DFT results

- ZnAl2SnN4 (Pm, No. 6): PET-MAD-S 1.6+D3(BJ) (machine-learned potential) (remark: without LO-TO splitting) highest zone-center phonon 759 cm-1